First-principles data

| crystal | system | theory | remark | result |
|---|---|---|---|---|
| aqueous cleavage of the Si-O bond of Si(OH)2-O in the ring Si(OH)2O(SiH2O)2 (a cluster model of strained SiO2) by F⁻ | 3 additional explicit water molecules, 1 M etchant, associative mechanism | ωB97M-V/SMD//B3LYP-D4 | this method missed its lab check | electronic energy of the reactant complex relative to the isolated reactants -61.8 kJ/mol; electronic energy ΔE of the first TS (formation of the silicon-fluorine bond) with the isolated reactants as zero -39.3 kJ/mol; electronic energy of the intermediate adduct with respect to the isolated reactants -61.2 kJ/mol; relative electronic energy of TS2 (Si-O scission, separated reactants as zero) -34.2 kJ/mol; product complex (PC) electronic energy relative to infinitely separated reactants -58.2 kJ/mol |
| aqueous SiH<sub>3</sub>-Br + H2O reaction (Si–Br cleavage assisted by HF) | 3 additional explicit water molecules, 1 M etchant, associative mechanism | ωB97M-V/SMD//B3LYP-D4 | this method missed its lab check | electronic energy of the reactant complex relative to the isolated reactants -19.6 kJ/mol; electronic energy of the intermediate adduct with respect to the isolated reactants -34.6 kJ/mol; ΔE<sub>el</sub>(TS2, Si–Br cleavage + 2 H transfers) vs. separated reactants -26.8 kJ/mol; product complex (PC) electronic energy relative to infinitely separated reactants -61.1 kJ/mol |
| reaction in which aqueous F⁻ cleaves the Si-H bond of Si(OH)<sub>2</sub>F-H | 3 additional explicit water molecules, 1 M etchant, associative mechanism | ωB97M-V/SMD//B3LYP-D4 | this method missed its lab check | electronic energy of the reactant complex relative to the isolated reactants -63.9 kJ/mol; electronic energy ΔE of the first TS (formation of the silicon-fluorine bond) with the isolated reactants as zero -52.2 kJ/mol; ΔE<sub>el</sub> (separated reactants → INT1 adduct) -80.2 kJ/mol; relative electronic energy of TS2 (Si-H scission, separated reactants as zero) 18.2 kJ/mol; electronic energy of the post-cleavage intermediate Int2 (new ligand on the central atom) relative to the separated-reactant asymptote 7.0 kJ/mol; electronic energy of TS3 (2 H transfers) relative to the separated reactants 21.4 kJ/mol |
| the aqueous cleavage of the Si-O bond of Si(OSiH3)(OH)2-OSiH3 (a cluster model of SiO2) by water (helped by H2PO4⁻) | 3 further explicit waters, etchant at 1 mol/L, associative path | ωB97M-V/SMD//B3LYP-D4 | this method missed its lab check | electronic energy of the reactant complex relative to the isolated reactants -54.9 kJ/mol; electronic energy ΔE of the first TS (formation of the silicon-oxygen bond) with the isolated reactants as zero -12.2 kJ/mol; ΔE<sub>el</sub> (separated reactants → INT1 adduct) -22.9 kJ/mol; ΔE<sub>elec</sub> of the H-transfer transition state TS2 vs. separated reactants -9.7 kJ/mol; INT2 (adduct) electronic energy relative to infinitely separated reactants -15.7 kJ/mol; electronic energy at the third saddle point (breaking Si···O bond, transfer of H) with the separated reactants taken as zero 5.5 kJ/mol |